DFT results

trigonal Al6Te2Se3S in P3m1, #156, (0001) in-plane biaxial strain of +2%; HSEsol; theoretical band gap 1.6 eV
GaAl3SbPAs2 in Imm2, Imm2 order with 50% unlike pairs; r2SCAN; theoretical band gap 0.9 eV
orthorhombic InCuSn8 in C222, #21; PBEsol; theoretical band gap 0.0 eV
triclinic C24H15F6O8PSe8 in P-1, #2; HSE06+D3(BJ); theoretical band gap 0.2 eV
Hg5ZnSe5Te in P3, +3% biaxial strain in the (0001) plane; r2SCAN50; theoretical band gap 2.4 eV
orthorhombic Sr2Mg2SiGe in Pmc2_1, #26; HSE06; theoretical band gap 0.4 eV
tetragonal Ag2MgGeS4 in I-42m, #121, at the lattice parameters of K2MgGeS4; HSE06; theoretical band gap 1.4 eV
monoclinic Cd2Hg2ZnSe3S2 in Cm, #8, biaxially strained by +2% in the (100) plane, cell otherwise fixed; AM05; theoretical band gap 0.2 eV
monoclinic C5H13Cl3N2Zn in P2_1, #4, P = 8 GPa; DD-PBE0; theoretical band gap 8.6 eV
tetragonal Ag2AlGaSe4 in I-4, #82; PBEsol+D3; theoretical band gap 0.9 eV
In3S4 in Cmmm, -3% uniaxial strain along [010]; HSE06; theoretical band gap 0.0 eV
monoclinic Sc2TaC2 in C2/c, #15; HSE06; theoretical band gap 0.0 eV
AmSb in R-3m; HSE06; theoretical band gap 0.0 eV
RbGeBi in P63mc; mBJ; theoretical band gap 0.2 eV
rhombohedral MgLa2FeSe6 in R-3, #148; HSE06; theoretical band gap 0.0 eV
Nb6CuAsP in P-6, +1.2% biaxial strain in the (0001) plane; HSE06; theoretical band gap 0.0 eV